Computed values

scattering in proportion to the density of states in r2SCAN with spin-orbit coupling run on FeSi-type RuSi (space group P213), temperature: 300 finished: thermoelectric power of the undoped compound at 300 K, with relaxation time inversely proportional to the density of states = 193 μV/K